Simulation summary

amorphous InGaZnO<sub>4</sub> (a-InGaZnO<sub>4</sub>), O atom (bonded to 4 In; 2.89 Å from the defect) at an O vacancy holding one H (charge +1; as H on metal; the missing O was bonded to 1 In, 1 Ga and 1 Zn; nearest metals In at 1.9 Å, Ga at 2.3 Å, Zn at 2.4 Å, In at 2.8 Å and In at 3.4 Å) by LAK on r2SCAN geometries (remark: such values missed their lab check; a learned potential made the glass) -> ¹⁷O quadrupole coupling C_Q (eQV_zz/h) 3.32 MHz